First-principles data

Q: What does PBEsol give for triclinic NiRhTa5V [P1] (P1 ordered phase, 50% dissimilar pairs)?
A: The density of states within about 0.4 eV of the Fermi level is 0.938 states/eV per atom and the energy relative to the Pmm2 order is 4.313 meV/atom.

Q: What does SevenNet-0 (machine-learned potential) give for tetragonal GaPu [I4/mmm] (+1.5% [110] uniaxial strain) (remark: doubtful)?
A: The energy relative to the unstrained cell is 1.394 meV/atom and the uniaxial stress, positive in tension is 1.291 GPa.

Q: What does PBEsol+SOC give for NbFeIrNi [Pmmm] (-4.5% biaxial strain in the (001) plane)?
A: The net magnetic moment is 0.27 μB per atom.

Task: estimate the MN15 result for triclinic As2SSe3Sr [P1] (P1 ordered phase, 36% dissimilar pairs).
Answer: calculated band gap 3.17 eV

Q: What does DD-r²SCANH give for triclinic C6H6N2O2Te [P-1] ((001)-plane biaxial strain: +2%, cell clamped out of plane)?
A: The calculated band gap is 4.33 eV.

Q: What does r²SCAN0 give for tetragonal strontium stannate (P = 3 GPa)?
A: The onset of strong absorption (10 per μm) is 5.913 eV, the reflectance at 589 nm is 8.524 %, the refractive index at 589 nm is 1.825, the extinction coefficient at 589 nm is 0.000, the refractive index at 193 nm is 2.074 and the extinction coefficient at 193 nm is 0.225.

Task: estimate the rev-vdW-DF2 result for Sc2RuIr [Fm-3m].
Answer: bulk modulus 166 GPa

Q: What does PET-OMat-S (machine-learned potential) give for Nb2Fe3Al [P4/mmm]?
A: The bulk modulus is 183 GPa.

Q: What does rev-vdW-DF2 give for tetragonal Cu2O5Ru [I4mm] (-0.8% (001) biaxial strain)?
A: The density of states within about 0.2 eV of the Fermi level is 0.231 states/eV per atom, the energy relative to the unstrained cell is 1.439 meV/atom and the mean in-plane stress, positive in tension is -1.695 GPa.

Task: estimate the B1WC result for InGa5AsSb5 [P3m1].
Answer: volume 27.9 Å³ per atom

Q: What does MACE-MPA-0 (machine-learned potential) give for tetragonal Ge2Ni2PdRh [P4mm]?
A: The formation energy is -0.44 eV per atom.

Task: estimate the r²SCAN result for Fe4Pt5Ni [P4/mmm] (at 1.5 GPa).
Answer: net magnetic moment 1.54 μB per atom

Q: What does r²SCAN give for trigonal sodium titanium disulfide [P-3m1]?
A: The elastic Debye temperature is 470.2 K.

Task: estimate the PBEsol result for hexagonal barium aluminate [P6322] (+1.2% [0001] uniaxial strain) (remark: doubtful).
Answer: hole mass (harmonic mean over directions) 2.028 m_e

Task: estimate the MACE-MPA-0 (machine-learned potential) result for cubic LiRhSnZr [F-43m].
Answer: formation energy -0.76 eV per atom

Task: estimate the LAK result for rhombohedral AgAl2Cu3Ni2 [R3m].
Answer: density of states within about 0.2 eV of the Fermi level 0.383 states/eV per atom

Q: What does HSE06 give for scheelite strontium tungstate (-3.6% (110) biaxial strain)?
A: The volume is 14.3 Å³ per atom.

Q: What does MACE-MPA-0 (machine-learned potential) give for trigonal Cl6CsFeMn [P-31m]?
A: The formation energy is -1.29 eV per atom.

Task: estimate the PBEsol result for monoclinic BiLuO6Sr2 [C2/m] (-1.6% (010) biaxial strain).
Answer: energy relative to the unstrained cell 6.876 meV/atom and mean in-plane stress, positive in tension -4.645 GPa

Task: estimate the PBEsol result for V2Se3 [R-3c] (remark: not the ground state; doubtful).
Answer: volume 17.6 Å³ per atom

Task: estimate the PET-OMat-S (machine-learned potential) result for tetragonal FeMnPdRh [I-4m2] (remark: doubtful: it relaxed to a cell whose proportions differ from the given one's by over 8%; without LO-TO splitting).
Answer: highest zone-center phonon frequency 211 cm⁻¹

Q: What does PBEsol give for tetragonal Nb4Rh5V [P4/mmm] (-0.75% (001) biaxial strain)?
A: The volume is 14.8 Å³ per atom.

Q: What does rev-vdW-DF2 give for monoclinic AsInS [C2/m]?
A: The calculated band gap is 0.87 eV.

Task: estimate the HSE06 result for monoclinic CoIr2PdY2 [C2/m] (remark: not the ground state).
Answer: calculated band gap 0.00 eV